First-principles data

At the r²SCAN level, tetragonal Sr2Zn4Sn3Bi [#115] shows an ε2^inter(3 eV) of 20 and an ε2^inter(5 eV) of 4.9.
At the r²SCAN level, Ag5ZnGa2 [Pbam] shows an ε2^inter(0.5 eV) of 69, an ε2^inter(0.75 eV) of 36, an ε2^inter(1 eV) of 40, an ε2^inter(1.25 eV) of 28, an ε2^inter(1.5 eV) of 15 and an ε2^inter(2 eV) of 6.0.
At the r²SCAN level, tetragonal Hf3CoNi2 [#123] shows an ε2^inter(0.5 eV) of 79, an ε2^inter(0.75 eV) of 51, an ε2^inter(1 eV) of 27, an ε2^inter(1.25 eV) of 13, an ε2^inter(1.5 eV) of 10 and an ε2^inter(2 eV) of 13.
According to r2SCAN+rVV10, Ca3Sc2Bi4 [C2/m] has an ε2^inter(0.5 eV) of 2.8, an ε2^inter(0.75 eV) of 3.4, an ε2^inter(1 eV) of 8.0, an ε2^inter(1.25 eV) of 13, an ε2^inter(1.5 eV) of 16 and an ε2^inter(2 eV) of 15.
At the r²SCAN level, orthorhombic V2Mo3Cr [#65] shows an ε2^inter(0.5 eV) of 39, an ε2^inter(0.75 eV) of 38, an ε2^inter(1 eV) of 40, an ε2^inter(1.25 eV) of 40, an ε2^inter(1.5 eV) of 33 and an ε2^inter(2 eV) of 31.
At the r²SCAN level, monoclinic Pt3Te2 [#15] shows an ε2^inter(0.5 eV) of 70, an ε2^inter(0.75 eV) of 53, an ε2^inter(1 eV) of 40, an ε2^inter(1.25 eV) of 36, an ε2^inter(1.5 eV) of 31 and an ε2^inter(2 eV) of 22.
At the r²SCAN level, ScZr2Cu [P4mm] shows an ε2^inter(0.5 eV) of 88, an ε2^inter(0.75 eV) of 61, an ε2^inter(1 eV) of 52, an ε2^inter(1.25 eV) of 39, an ε2^inter(1.5 eV) of 27 and an ε2^inter(2 eV) of 19.
At the r²SCAN level, tetragonal MgZr2Sn [#123] shows an ε2^inter(0.5 eV) of 55, an ε2^inter(0.75 eV) of 29, an ε2^inter(1 eV) of 15, an ε2^inter(1.25 eV) of 14, an ε2^inter(1.5 eV) of 16 and an ε2^inter(2 eV) of 14.
At the r²SCAN level, orthorhombic Pd4Pt2B [#70] shows an ε2^inter(0.5 eV) of 75, an ε2^inter(0.75 eV) of 54, an ε2^inter(1 eV) of 41, an ε2^inter(1.25 eV) of 31, an ε2^inter(1.5 eV) of 26 and an ε2^inter(2 eV) of 17.
At the r²SCAN level, cubic HfAu2Zn [#225] shows an ε2^inter(0.5 eV) of 25, an ε2^inter(0.75 eV) of 31, an ε2^inter(1 eV) of 29, an ε2^inter(1.25 eV) of 24, an ε2^inter(1.5 eV) of 20 and an ε2^inter(2 eV) of 10.
At the r²SCAN level, orthorhombic Ba3Pt2Zn2 [#71] shows an ε2^inter(0.5 eV) of 57, an ε2^inter(0.75 eV) of 28, an ε2^inter(1 eV) of 19, an ε2^inter(1.25 eV) of 20, an ε2^inter(1.5 eV) of 18 and an ε2^inter(2 eV) of 15.
According to r²SCAN, tetragonal Sc2OsZn [#123] has an ε2^inter(0.5 eV) of 60, an ε2^inter(0.75 eV) of 18, an ε2^inter(1 eV) of 7.9, an ε2^inter(1.25 eV) of 5.5, an ε2^inter(1.5 eV) of 7.6 and an ε2^inter(2 eV) of 20.
According to r²SCAN, orthorhombic TiRuAl [#63] has an ε2^inter(3 eV) of 22 and an ε2^inter(5 eV) of 12.
At the r²SCAN level, CaYRhGe2 [C2/m] shows an ε2^inter(0.5 eV) of 25, an ε2^inter(0.75 eV) of 23, an ε2^inter(1 eV) of 22, an ε2^inter(1.25 eV) of 20, an ε2^inter(1.5 eV) of 18 and an ε2^inter(2 eV) of 16.
At the r²SCAN level, tetragonal MgAg2Ga [#123] shows an ε2^inter(0.5 eV) of 51, an ε2^inter(0.75 eV) of 42, an ε2^inter(1 eV) of 38, an ε2^inter(1.25 eV) of 21, an ε2^inter(1.5 eV) of 14 and an ε2^inter(2 eV) of 8.7.
According to r²SCAN, SrPd2As [Pnma] has an ε2^inter(3 eV) of 12 and an ε2^inter(5 eV) of 5.7.
According to r²SCAN, rhombohedral Pd4ZnAl3 [#166] has an ε2^inter(0.5 eV) of 22, an ε2^inter(0.75 eV) of 5.1, an ε2^inter(1 eV) of 2.3, an ε2^inter(1.25 eV) of 1.3, an ε2^inter(1.5 eV) of 0.89 and an ε2^inter(2 eV) of 1.5.
According to r²SCAN, cubic VCrRuSi [#216] has an ε2^inter(0.5 eV) of 17, an ε2^inter(0.75 eV) of 20, an ε2^inter(1 eV) of 22, an ε2^inter(1.25 eV) of 17, an ε2^inter(1.5 eV) of 18 and an ε2^inter(2 eV) of 20.
At the r²SCAN level, BaIr5Si3 [Cmcm] shows an ε2^inter(3 eV) of 14 and an ε2^inter(5 eV) of 6.3.
At the r²SCAN level, Ti2NbBi [P4/mmm] shows an ε2^inter(3 eV) of 11 and an ε2^inter(5 eV) of 15.
At the r²SCAN level, tetragonal Hf2MnRu [#123] shows an ε2^inter(3 eV) of 15 and an ε2^inter(5 eV) of 11.
At the r²SCAN level, tetragonal ZrPd6Cu [#123] shows an ε2^inter(3 eV) of 18 and an ε2^inter(5 eV) of 6.4.
According to r²SCAN, tetragonal YNi2IrB [#123] has an ε2^inter(0.5 eV) of 40, an ε2^inter(0.75 eV) of 30, an ε2^inter(1 eV) of 17, an ε2^inter(1.25 eV) of 20, an ε2^inter(1.5 eV) of 20 and an ε2^inter(2 eV) of 22.
At the r²SCAN level, tetragonal La2MgIr5B2 [#127] shows an ε2^inter(0.5 eV) of 62, an ε2^inter(0.75 eV) of 33, an ε2^inter(1 eV) of 23, an ε2^inter(1.25 eV) of 19, an ε2^inter(1.5 eV) of 20 and an ε2^inter(2 eV) of 21.
According to r²SCAN, tetragonal Pd12AlSn3 [#123] has an ε2^inter(3 eV) of 12 and an ε2^inter(5 eV) of 5.1.
According to r²SCAN, Pd12CuGa3 [P4/mmm] has an ε2^inter(3 eV) of 12 and an ε2^inter(5 eV) of 6.5.
At the r2SCAN+rVV10 level, Tl2Sn3Te4 [C2/m] shows an ε2^inter(0.5 eV) of 0.02, an ε2^inter(0.75 eV) of 1.6, an ε2^inter(1 eV) of 15, an ε2^inter(1.25 eV) of 23, an ε2^inter(1.5 eV) of 22 and an ε2^inter(2 eV) of 38.
According to r²SCAN, tetragonal NiAuZn [#107] has an ε2^inter(3 eV) of 12 and an ε2^inter(5 eV) of 7.9.
According to r²SCAN, CaMgCd4 [C2/m] has an ε2^inter(0.5 eV) of 70, an ε2^inter(0.75 eV) of 32, an ε2^inter(1 eV) of 22, an ε2^inter(1.25 eV) of 36, an ε2^inter(1.5 eV) of 28 and an ε2^inter(2 eV) of 17.
According to r2SCAN+rVV10, monoclinic Ba2CaYSe4 [#10] has an ε2^inter(3 eV) of 0.18 and an ε2^inter(5 eV) of 5.4.
According to r²SCAN, tetragonal Y2Ir4ZnSi3 [#115] has an ε2^inter(3 eV) of 11 and an ε2^inter(5 eV) of 7.3.
At the r²SCAN level, hexagonal MoMnGaC [#186] shows an ε2^inter(3 eV) of 16 and an ε2^inter(5 eV) of 13.